Ag2CdI4 (I-42m), (101) surface, 22.7 Å film by DFT-LDA => theoretical bandgap energy 1.81 eV
MgZnS₂(0 0 1) surface (Pnma, #62), thickness t = 20.6 Å by HSE06 hybrid DFT => theoretical bandgap energy 3.27 eV
RuGeSi (P4/nmm) by r2SCAN meta-GGA => cell parameter a 4.117 Å, lattice constant c 5.361 Å, mass density 7.375 g/cm³, mean distance to the closest neighbouring atom 2.419 Å, shortest interatomic distance d_min 2.392 Å
BaSr₂Sc₂O₆ (I4/mmm, #139) by GGA-PBEsol => volume per atom 15.4 Å³ per atom
SnPtS2Te2 (P3m1), As substituting for S (site 1 of 2), 1 in 8 by PET-MAD-S 1.6 (machine-learned potential) (remark: doubtful: it includes the strain energy of another functional's geometry) => ΔE_sub 1.30 eV
Hf4GaGeC2 (P-6m2), Zr substituting for Hf (site 2 of 2), 1 in 16 by GGA-PBEsol => near-Fermi-level density of states (DOS, window half-width ≈ 0.4 eV) 0.316 states/eV per atom
Cd₄SSe₃(0 1 0) surface (C2/m, #12), thickness t = 3.9 Å by DFT-LDA => EA 4.47 eV
Zn₃SSeTe(1 0 0) surface (Imm2, #44), thickness t = 8.1 Å by HSEsol => theoretical bandgap energy 2.38 eV
PtAu₃In₂ (C2/m, #12), neutral indium monovacancy (VIn) (6-fold site), 36-atom supercell, elemental reference states by HSE06 hybrid DFT (remark: doubtful: it includes the strain energy of another functional's geometry) => energy of formation 1.34 eV
La₅Ag₄Al (P4/mmm, #123), silicon at the aluminum position (SiAl), 1 out of 4 by GGA-PBEsol => ΔE_sub -0.54 eV
SrAu2Zn2 (I4/mmm), (100) surface, 4.2 Å film by PBEsol+D3(BJ) (remark: doubtful: the k-mesh, or the interpolation on it, may be too coarse) => work function 3.54 eV
Rb₄KI₅(1 0 0) surface (I4/mmm, #139), thickness t = 10.2 Å by r2SCAN meta-GGA => theoretical bandgap energy 4.10 eV
SrInN (P4/nmm), (100) surface, 9.6 Å film by GGA-PBEsol => γ_surf 0.91 J/m2
CdZn₄S₂Te₃(0 1 0) surface (Cm, #8), thickness t = 6.2 Å by WC => EA 3.43 eV
SrLaIn (P63/mmc), (11-20) surface, 11.2 Å film by HSE06 hybrid DFT (remark: doubtful: it includes the strain energy of another functional's geometry) => γ_surf 0.82 J/m2
AgIn₂ (Fm3̄m, #225), neutral indium monovacancy (VIn), 24-atom simulation cell, In-rich chemical potentials by GGA-PBEsol (remark: doubtful) => energy of formation 1.14 eV